Simulation summary

1. Ga3Al2N2P3 (Cm), (010) surface, 7.1 Å film: PET-OMAD-S (machine-learned potential) E_surf 0.90 J/m²
2. tetragonal AuAl8 (1 0 0) (No. 139), 8.5 Å thin film: WC (remark: doubtful: it includes the strain energy of another functional's geometry) E_surf 1.12 J/m²
3. rhombohedral Co4PtNi3 (11-20) (No. 160), 5.1 Å thin film: DFT (PBEsol) E_surf 2.53 J/m²
4. CaSnO3 (R-3), (10-11) surface, 13.6 Å film: DFT-LDA (remark: doubtful: it includes the strain energy of another functional's geometry) E_surf 1.57 J/m²
5. hexagonal Au2CuSn3 (11-20) (No. 182), 11.1 Å thin film: HSE06 hybrid DFT (remark: doubtful: it includes the strain energy of another functional's geometry) E_surf 0.70 J/m²
6. B19 TiPt (1 1 0) (No. 51), 5.9 Å thin film: EAM (force field) E_surf 1.97 J/m²
7. tetragonal ScMnRuSi2 (1 0 0) (No. 119), 7.7 Å thin film: HSE06 hybrid DFT (remark: doubtful: it includes the strain energy of another functional's geometry) E_surf 2.06 J/m²
8. monoclinic Sc2VC2 (0 1 0) (No. 15), 4.8 Å thin film: PET-MAD-S 1.6 (machine-learned potential) E_surf 2.20 J/m²
9. Zr2VSi2 (P4/mbm), (100) surface, 13.3 Å film: r2SCAN meta-GGA E_surf 2.22 J/m²
10. rhombohedral Ag4In (10-11) (No. 166), 7.7 Å thin film: HSE06 hybrid DFT (remark: doubtful: it includes the strain energy of another functional's geometry) E_surf 0.63 J/m²
11. monoclinic ordered In0.25Al0.75Sb (0 1 0) (No. 8), 4.4 Å thin film: r2SCAN meta-GGA E_surf 0.49 J/m²
12. orthorhombic SrMgAu (0 0 1) (No. 62), 8.9 Å thin film: MS1 (remark: doubtful: it includes the strain energy of another functional's geometry) E_surf 0.67 J/m²
13. orthorhombic Cu2Al (0 0 1) (No. 63), 8.5 Å thin film: DFT-LDA (remark: doubtful: it includes the strain energy of another functional's geometry) E_surf 1.50 J/m²
14. tetragonal HfNbSn (0 0 1) (No. 139), 7.6 Å thin film: r²SCAN+rVV10 (remark: doubtful: it includes the strain energy of another functional's geometry) E_surf 1.35 J/m²
15. tetragonal ScGeTe (1 0 0) (No. 129), 5.7 Å thin film: PET-OMat-S (machine-learned potential) E_surf 0.93 J/m²
16. tetragonal ScZrTaO6 (1 0 0) (No. 102), 7.2 Å thin film: r2SCAN meta-GGA E_surf 1.32 J/m²
17. hexagonal iridium (0001) (No. 194), 15.5 Å thin film: WC (remark: doubtful: it includes the strain energy of another functional's geometry) E_surf 2.69 J/m²
18. Pt2Cu (I4/mmm), (001) surface, 22.3 Å film: DFT (PBEsol) E_surf 2.19 J/m²
19. half-Heusler NaCdAs (1 1 0), 13.8 Å thin film: DFT-LDA E_surf 0.54 J/m²
20. rhombohedral Hf3N (11-20) (No. 167), 11.0 Å thin film: HSE12s (remark: doubtful: it includes the strain energy of another functional's geometry) E_surf 2.69 J/m²
21. rhombohedral ordered W1.5Mo1.5Al (10-10) (No. 155), 8.1 Å thin film: DFT-LDA (remark: doubtful: it includes the strain energy of another functional's geometry) E_surf 3.46 J/m²
22. FrCuAs (C2/m), (010) surface, 8.3 Å film: DFT (PBEsol) E_surf 0.66 J/m²
23. Heusler NbNi2Ga (Fm-3m), (110) surface, 4.2 Å film: MACE-MPA-0 (machine-learned potential) E_surf 1.71 J/m²
24. rutile molybdenum dioxide (1 0 1) (No. 136), 7.8 Å thin film: r2SCAN meta-GGA (remark: doubtful) E_surf 1.52 J/m²
25. Mg6Pd2Zn (P-3m1), (11-20) surface, 6.9 Å film: PET-OMAD-S (machine-learned potential) E_surf 0.86 J/m²
26. hexagonal Nb4B2SnS (11-20) (No. 187), 4.9 Å thin film: r2SCAN meta-GGA E_surf 2.43 J/m²
27. orthorhombic Mg3MoN3 (0 0 1) (No. 63), 8.9 Å thin film: DFT (PBEsol) E_surf 1.00 J/m²
28. ScInAl (P-6m2), (11-20) surface, 13.9 Å film: DFT (PBEsol) E_surf 1.01 J/m²
29. monoclinic BaPt2GeBi (1 0 0) (No. 11), 19.1 Å thin film: r²SCAN+SOC E_surf 0.62 J/m²
30. orthorhombic HfCoSi (0 1 0) (No. 62), 9.5 Å thin film: r2SCAN meta-GGA E_surf 2.70 J/m²
31. tetragonal PtAgCu2 (1 1 0) (No. 123), 5.9 Å thin film: r2SCAN meta-GGA E_surf 1.64 J/m²
32. orthorhombic BaBi5 (1 0 0) (No. 71), 7.6 Å thin film: DFT (PBEsol) (remark: doubtful: the cell's symmetry or starting geometry may have kept it from a lower structure) E_surf 0.43 J/m²